DFT results

formula & space group & system & method & result \\
\hline
LaIr$_{3}$Rh$_{2}$ & Cmmm & - & PBEsol+DMFT & maximum dynamically screened moment of a d shell in the paramagnetic state 0.129 μ_B; largest equal-time local magnetic moment of any d shell 1.258 μ_B; mass enhancement m*/m 1.085 \\
CaCo$_{2}$B$_{2}$N (100) surface & I4/mmm & 3.4 Å film & DFT-r2SCAN & avg. NN distance r$_{NN}$ 1.786 angstrom; film thickness t from the outermost nuclear positions 2.015 angstrom; shortest interatomic distance 1.363 angstrom \\